Computed values

formula	space group	theory	non-SOC r2SCAN band gap [eV]
NiRaO2	Cmcm	r2SCAN	0.88
C16H12BrNO5S	P-1	r2SCAN	2.72